LaTaAs (P4/nmm), on the lattice of LaZrAs by MS-PBEl → D(E) averaged from about 0.2 eV below to about 0.2 eV above EF 1.082 states/eV per atom
NbAu2 (I4/mmm) by WC → D(E) averaged from about 0.2 eV below to about 0.2 eV above EF 0.623 states/eV per atom, average band velocity magnitude at EF 6.830 10⁵ m/s, Voigt–Reuss–Hill shear modulus 60.10 GPa, polycrystalline Young's modulus (Hill) 163.6 GPa, single-crystal elastic constant C11 252.1 GPa, single-crystal elastic constant C12 156.6 GPa
Zn3In2Te2 (R-3m) by r2SCAN → D(E) averaged from about 0.2 eV below to about 0.2 eV above EF 0.442 states/eV per atom
Pd2Si3 (P63/mmc), -1.2% uniaxial strain along [0001] by r2SCAN → D(E) averaged from about 0.2 eV below to about 0.2 eV above EF 0.253 states/eV per atom, total energy per atom referenced to zero strain 1.241 meV per atom, applied uniaxial stress (σ > 0 for tension) -2.353 GPa
γ-TiAl by mBEEF → D(E) averaged from about 0.2 eV below to about 0.2 eV above EF 1.118 states/eV per atom, average band velocity magnitude at EF 2.955 10⁵ m/s
Zr4N (Cmmm) by LDA (VWN) → D(E) averaged from about 0.2 eV below to about 0.2 eV above EF 0.750 states/eV per atom
BaMgAg2In (I-4m2) by AM05 → D(E) averaged from about 0.2 eV below to about 0.2 eV above EF 0.583 states/eV per atom
VB (Pnma) by r²SCAN+rVV10 → D(E) averaged from about 0.2 eV below to about 0.2 eV above EF 0.246 states/eV per atom
La2Ag2Al (Immm) by PBEsol+SOC → D(E) averaged from about 0.2 eV below to about 0.2 eV above EF 1.032 states/eV per atom
MoTaC2 (P3m1) by HSE06 → D(E) averaged from about 0.2 eV below to about 0.2 eV above EF 0.335 states/eV per atom
rock-salt GaP by PBEsol → D(E) averaged from about 0.2 eV below to about 0.2 eV above EF 0.531 states/eV per atom, average band velocity magnitude at EF 8.355 10⁵ m/s, energy relative to zinc blende 347.3 meV per atom
TaNbGe (I4mm) by HSE12s → D(E) averaged from about 0.2 eV below to about 0.2 eV above EF 0.340 states/eV per atom, average band velocity magnitude at EF 6.247 10⁵ m/s
TiMnTe4 (P-3m1), at 2 GPa by r2SCAN → D(E) averaged from about 0.2 eV below to about 0.2 eV above EF 0.498 states/eV per atom, spin polarisation near the Fermi level 48.27 %, largest on-site spin moment 3.545 Bohr magnetons
TiAl3 (P63/mmc) by LDA → D(E) averaged from about 0.2 eV below to about 0.2 eV above EF 0.617 states/eV per atom
Sc2TeSe (P-6m2), +3% uniaxial strain along [0001] by LDA → D(E) averaged from about 0.2 eV below to about 0.2 eV above EF 0.796 states/eV per atom, average band velocity magnitude at EF 2.995 10⁵ m/s, applied uniaxial stress (σ > 0 for tension) 2.254 GPa
Cd4SnTe5 (R-3m), on the lattice of Pb4SnTe5 by r²SCAN+rVV10 → D(E) averaged from about 0.2 eV below to about 0.2 eV above EF 0.195 states/eV per atom
Ru3Al5 (Amm2), on the lattice of Ag3Al5 by BEEF-vdW → D(E) averaged from about 0.2 eV below to about 0.2 eV above EF 0.801 states/eV per atom
ScRhNiLi (F-43m) by r2SCAN → D(E) averaged from about 0.2 eV below to about 0.2 eV above EF 0.338 states/eV per atom, average band velocity magnitude at EF 6.876 10⁵ m/s
ZrZn (Pm-3m) by LDA+SOC → D(E) averaged from about 0.2 eV below to about 0.2 eV above EF 0.285 states/eV per atom
C15 LaRh2 (Fd-3m) by HSE06 → D(E) averaged from about 0.2 eV below to about 0.2 eV above EF 0.327 states/eV per atom
L12 TiCo3 (Pm-3m) by rSCAN (remark: doubtful) → D(E) averaged from about 0.2 eV below to about 0.2 eV above EF 0.847 states/eV per atom, average band velocity magnitude at EF 2.797 10⁵ m/s, spin polarisation near the Fermi level -91.76 %, largest on-site spin moment 1.253 Bohr magnetons
LuAuF6 (R-3) by r2SCAN (remark: doubtful: it relaxed to a cell whose proportions differ from the given one's by over 8%) → D(E) averaged from about 0.2 eV below to about 0.2 eV above EF 1.050 states/eV per atom
Cr7Ir (I4/mmm) by PBEsol (remark: doubtful) → D(E) averaged from about 0.2 eV below to about 0.2 eV above EF 1.050 states/eV per atom, spin polarisation near the Fermi level 24.02 %, Voigt–Reuss–Hill shear modulus 124.2 GPa, polycrystalline Young's modulus (Hill) 319.6 GPa, single-crystal elastic constant C11 414.7 GPa, single-crystal elastic constant C12 191.8 GPa
WTaAl2 (Cmmm), on the lattice of TiTaAl2 by MS1 → D(E) averaged from about 0.2 eV below to about 0.2 eV above EF 0.598 states/eV per atom, average band velocity magnitude at EF 5.436 10⁵ m/s